DFT results

Within GGA-PBEsol, F solute at the Σ19 (116)/[1-10] symmetrical tilt grain boundary of bcc W (one solute per 0.62 nm² of boundary area) (remark: the same calculation in r2SCAN missed its lab check) is found to have a solute segregation energy to the lowest-energy site from a substitutional site in bulk W (negative if bound) of -3.75 eV.